DFT results

HSE06 predicts that monoclinic C7H7NO2S (P2_1/c, no. 14) has a calculated direct band gap of 2.80 eV and a calculated fundamental gap including spin–orbit effects of 2.80 eV.
HSE06 gives monoclinic BaAg2GeSe2S2 (C2, no. 5) a calculated direct band gap of 1.36 eV and a calculated fundamental gap including spin–orbit effects of 1.33 eV.
HSE06 predicts that tetragonal La2EuS4 (I-42d, no. 122) has a calculated direct band gap of 1.78 eV.
HSE06 gives BaV(BO3)2 (R-3) a calculated direct band gap of 2.92 eV.
HSE06 predicts that monoclinic NdTa3O9 (P2_1/m, no. 11) (remark: 4f levels left out) has a calculated direct band gap of 4.99 eV, a calculated fundamental gap including spin–orbit effects of 4.74 eV and a calculated minimum direct band gap with spin-orbit coupling of 4.92 eV.
HSE06 predicts that tetragonal NaTlF2 (P4/nmm, no. 129) has a calculated direct band gap of 4.00 eV, a calculated fundamental gap including spin–orbit effects of 3.80 eV and a calculated minimum direct band gap with spin-orbit coupling of 3.82 eV.
HSE06 gives monoclinic ordered HfRhSb0.5As0.5 (Pm, no. 6) a calculated direct band gap of 1.34 eV, a calculated fundamental gap including spin–orbit effects of 1.33 eV and a calculated minimum direct band gap with spin-orbit coupling of 1.33 eV.
HSE06 gives hexagonal Eu(SH)I (P6_3mc, no. 186) a calculated direct band gap of 2.95 eV and a calculated fundamental gap including spin–orbit effects of 2.61 eV.
HSE06 gives Cs8Sb2Te (Immm) a calculated direct band gap of 1.39 eV, a calculated fundamental gap including spin–orbit effects of 1.04 eV and a calculated minimum direct band gap with spin-orbit coupling of 1.29 eV.
HSE06 predicts that LiBa3RuO6 (R-3c) has a calculated direct band gap of 2.91 eV.
HSE06 gives orthorhombic Na2CoHfF8 (Cmmm, no. 65) a calculated direct band gap of 5.05 eV and a calculated fundamental gap including spin–orbit effects of 5.03 eV.
HSE06 gives hexagonal SrRuO3 (P6_3/mmc, no. 194) a calculated direct band gap of 1.09 eV.
HSE06 gives monoclinic Li3USn2Se6 (C2/m, no. 12) a calculated direct band gap of 1.20 eV.
HSE06 predicts that RbMgInCl6 (P312) has a calculated direct band gap of 5.35 eV and a calculated fundamental gap including spin–orbit effects of 5.30 eV.
HSE06 predicts that monoclinic Cs2K2RuO4 (C2/m, no. 12) has a calculated direct band gap of 2.06 eV.
r2SCAN+rVV10 predicts that monoclinic Rb2K3InBr6 (C2/m, no. 12) has a calculated direct band gap of 3.59 eV.
HSE06 gives orthorhombic Ca11GaP9 (Iba2, no. 45) a calculated direct band gap of 2.33 eV and a calculated fundamental gap including spin–orbit effects of 2.16 eV.
HSE06 gives Rb3SrPu2O9 (Cm) a calculated direct band gap of 2.45 eV.
HSE06 predicts that Cu3AsO4 (P-43m) has a calculated direct band gap of 0.88 eV, a calculated fundamental gap including spin–orbit effects of 0.36 eV and a calculated minimum direct band gap with spin-orbit coupling of 0.81 eV.
HSE06 predicts that monoclinic KMoCl5 (C2/c, no. 15) has a calculated direct band gap of 1.72 eV.
HSE06 gives TlBeMnS3 (Cmcm) a calculated direct band gap of 1.17 eV and a calculated fundamental gap including spin–orbit effects of 0.69 eV.
r2SCAN+rVV10 gives monoclinic Cs3Nd2SmS6 (C2/m, no. 12) (remark: 4f levels left out) a calculated direct band gap of 2.65 eV.
r2SCAN+rVV10 gives KCaZnBr5 (C2/c) a calculated direct band gap of 4.37 eV.
GW (G0W0 from r2SCAN) predicts that tetragonal ordered AlSb0.5As0.5 (P-4m2, no. 115) has a calculated direct band gap of 1.62 eV, a quasiparticle weight at the valence band maximum of 0.78, a quasiparticle weight at the conduction band minimum of 0.79, a calculated fundamental gap including spin–orbit effects of 1.45 eV and a calculated minimum direct band gap with spin-orbit coupling of 1.45 eV.